Platinum in an interstitial position (Pt_i) in GaGe2Sb [I-42d, tetragonal] was studied in the study of a defect (r2SCAN+rVV10, against HSE06's band edges), where its ΔEf of the defect at midgap under optimal growth conditions for its formation equals 2.43 eV.
Within the study of a defect (r2SCAN, against HSE06's band edges), fluorine in an interstitial position (F_i) in hexagonal SZn is found to have a ΔEf of the defect at midgap under optimal growth conditions for its formation of 0.89 eV and an interstitial formation energy at mid-gap (elemental reference) of -2.02 eV.